Q: What does hybrid DFT (HSE06) give for Mg₅Zn₅Te₆Se₄ [P-4m2]?
A: The cell volume per atom is 28.4 Å³/atom.